According to DFT-HSE06, orthorhombic perovskite lanthanum vanadite has a mass density of 6.56 g cm⁻³ and a signed distance to the hull of all other phases (positive above) of -71 meV atom⁻¹.
According to DFT-r2SCAN, CaAl2TaS6 (P1, No. 1) has a ΔE_f of -1.5 eV per atom.
According to r2SCAN+U, NiAl2TiO6 (R3) (remark: the magnetic order is undecided) has a largest atom-resolved magnetic moment of 1.68 μB, a magnetization of 0.25 T and a min(E_non-FM) − E_FM of -0.1 meV per magnetic atom.
According to DFT-r2SCAN, Nb2Rh2B3 (Cmc21, No. 36) has a mass density of 8.84 g cm⁻³, a signed distance to the hull of all other phases (positive above) of 71 meV atom⁻¹, an E_coh of 6.66 eV per atom and a Fermi-level density of states of 0.48 per eV per atom.
At the r2SCAN+rVV10 level, CoAu2Mo2Te5 (P21/m) shows a magnetic moment of 0.1 μ_B/atom.
At the r2SCAN+rVV10 level, BiRuF7 (Pnnm, No. 58) shows a largest atom-resolved magnetic moment of 1.12 μB, a magnetization of 0.00 T and a min(E_non-FM) − E_FM of -5 meV per magnetic atom.
According to r2SCAN+rVV10, the (110) surface of Ag2TeS3 (Cc, No. 9) has a surface formation energy of 0.4 J/m2.
At the rev-vdW-DF2 level, Ge2Te3 (R-3m, No. 166) shows a mass density of 6.44 g cm⁻³, a signed distance to the hull of all other phases (positive above) of 49 meV atom⁻¹ and a Fermi-level density of states of 0.60 per eV per atom.